{"formula": "C26H22CuN8O12", "sg": "P-1, no. 2", "xc": "r2SCAN+rVV10", "Cu-site V_zz [×10²¹ V/m²]": -9.38, "Cu quadrupolar asymmetry parameter η_Q": 0.01, "Cu NQCC (absolute value) [MHz]": 49.9, "Cu NQR frequency ν_NQR (highest line) [MHz]": 25.0}
{"formula": "BaO", "sg": "P63/mmc, no. 194", "xc": "r2SCAN shifted to the HSE06 gap", "n_o(589 nm)": 2.00, "RI at 589 nm (along c)": 2.01, "measured": "BaO (Fm-3m): refractive index 1.98 (at 589 nm, made by fusion), refractive index 1.98 (at 589.3 nm, 293 K)"}
{"formula": "Ba2MnPd3As4", "sg": "P-4m2", "xc": "r2SCAN", "resistivity × MFP, worst axis [×10⁻¹⁶ Ω m²]": 144}
{"formula": "AuCsI2Cl", "sg": "I4/mmm, no. 139", "xc": "r2SCAN + SOC", "SOC-induced valence-band spin splitting [meV]": 0.00, "spin-splitting coefficient α_VB [eV Å]": 0.00, "conduction-electron spin splitting [meV]": 0.00, "coefficient α of the linear-in-k spin splitting in the conduction band [eV Å]": 0.00}